Formula	Case	Theory	Remark	Segregation energy at the most stable site, relative to the most stable site in bulk Mo (negative = bound) [eV]
Ta at the Σ7 (321)[-111] symmetric tilt grain boundary in bcc Mo	1.08 solute atoms per nm²	DFT-r2SCAN	this method missed its lab check	-0.16